DFT results

compound & system & method & remark & result \\
\hline
yttrium-doped Hf$_{0.5}$Zr$_{0.5}$O$_2$ in the polar Pca2_1 phase, Y on 6.25% of cation sites with compensating V_O on 1.56% of O sites & lattice-matched to the polar phase's (001) plane under -2% biaxial strain, own minimum-energy orientation, cation disorder from a single Hf$_{15}$Zr$_{15}$Y$_2$O$_{63}$ SQS & DFT (PBEsol) & not checked against measurements & calculated band gap (counting any defect levels) 3.43 eV \\
Y-substituted wurtzite AlN (33.3% cation-site substitution) & unstressed, disorder represented by a single Al$_{32}$Y$_{16}$N$_{48}$ quasirandom cell & r2SCAN meta-GGA & the same calculation in HSE06 missed its lab check & calculated band gap (counting any defect levels) 3.19 eV \\
rutile TiO$_2$ with 2 La_Ti and 1 V_O per 8-f.u. cell & (101) epilayer commensurately strained on MoO$_2$, most stable atomic arrangement identified, sp. gr. P1 & r²SCAN+rVV10 & not checked against measurements; the rutile cell is probably only metastable; the rutile cell is partly reconstructed; for one orientation of the dopants & calculated band gap 3.24 eV \\
zinc and hafnium co-doped AlN, rocksalt phase, at 12.5% and 12.5% of the cation sites, respectively & unstressed, disorder represented by a single Al$_{36}$Zn$_6$Hf$_6$N$_{48}$ quasirandom cell & HSE06 on r²SCAN+rVV10 geometries & this method missed its lab check & calculated band gap (counting any defect levels) 2.93 eV \\
aluminum-doped HfO$_2$ in the polar Pca2_1 phase, Al on 6.25% of cation sites with compensating V_O on 1.56% of O sites & (001) film, -2% biaxial strain, one Hf$_{30}$Al$_2$O$_{63}$ SQS & HSE06 on r²SCAN+rVV10 geometries & not checked against measurements & calculated band gap (counting any defect levels) 5.50 eV \\
8-formula-unit anatase TiO$_2$ cell containing 1 Y_Ti and 1 F_O & stress-free Cm structure, most stable atomic arrangement found & DD-PBE0 on r²SCAN+rVV10 geometries & not checked against measurements; functionals give different space groups & calculated band gap 3.66 eV \\
wurtzite AlN with Sr on 4.17% of the cation sites and Ti on 4.17% of the cation sites & stress-free, one quasi-random Al44Sr2Ti2N48 cell & HSE06 hybrid DFT & this method missed its lab check & calculated band gap (counting any defect levels) 3.97 eV \\
bilayer of GaSe-type Ga2SSe (Se-Ga-Ga-S from the bottom) on H-MoTe2 in AbA BaaB stacking & atomic planes listed from the bottom, A/B/C for anions, layers strained to share one in-plane unit cell & optB86b-vdW & not checked against measurements & calculated band gap 0.99 eV \\
rutile TiO$_2$ with 2 Al_Ti and 1 V_O per 8-f.u. cell & lowest-energy arrangement considered, +2% biaxial epitaxial strain, (101) film, SG P1 & HSE06 on r²SCAN+rVV10 geometries & not checked against measurements & calculated band gap 3.77 eV \\
Be-doped tetragonal (P42/nmc) Hf$_{0.5}$Zr$_{0.5}$O$_2$ with Be on 3.12% of cation sites and compensating vacancies on 1.56% of O sites & lattice-matched to the polar phase's (111) plane under 0% biaxial strain, own minimum-energy orientation, cation disorder from a single Zr$_{16}$Hf$_{15}$BeO$_{63}$ SQS & HSE06 on r²SCAN+rVV10 geometries & not checked against measurements; the tetragonal cell is distorted, and is tetragonal only on average & calculated band gap (counting any defect levels) 5.70 eV \\
barium-doped Hf$_{0.5}$Zr$_{0.5}$O$_2$ in the polar Pca2_1 phase, Ba on 3.12% of cation sites with compensating V_O on 1.56% of O sites & cell relaxed to zero stress, single Zr$_{16}$Hf$_{15}$BaO$_{63}$ SQS, lowest-energy polarization inversion path found with no imposed uniformity, 32 f.u. & HSE06 on r²SCAN+rVV10 geometries & - & calculated band gap (at the transition state) 5.47 eV \\
TiO$_2$ with a rutile-type crystal structure & (111) film coherently strained to SnO$_2$, space group Cc & HSE06 on r²SCAN+rVV10 geometries & not checked against measurements & calculated band gap 3.71 eV \\
TiO$_2$ with a rutile-type crystal structure & (100) film at +2% biaxial strain, space group Pnn2 & HSE06 on r²SCAN+rVV10 geometries & not checked against measurements & calculated band gap 3.43 eV \\
wurtzite ZnO with Mg on 66.7% of the cation sites & (0001) film at -3% biaxial strain, one quasi-random Mg32Zn16O48 cell, uniform polarization reversal through the layered hexagonal structure & HSE06 on r²SCAN+rVV10 geometries & - & calculated band gap (at the transition state) 4.00 eV \\
P21/c monoclinic phase of ZrO$_2$ with Si dopants occupying 6.25% of cation sites & lattice-matched to the polar phase's (111) plane under -2% biaxial strain, own minimum-energy orientation, cation disorder from a single Zr$_{30}$Si$_2$O$_{64}$ SQS & HSE06 on r²SCAN+rVV10 geometries & not checked against measurements; the monoclinic phase is strongly distorted & calculated band gap (counting any defect levels) 5.73 eV \\
α-PbO2-type TiO2 with 1 Ba for Ti and 2 Ta for Ti in 16 formula units & lowest arrangement found, stress-free, space group C2 & HSE06 on r²SCAN+rVV10 geometries & not checked against measurements; the α-PbO2-type cell is partly reconstructed; the α-PbO2-type cell's phonons weren't tested & calculated band gap 4.00 eV \\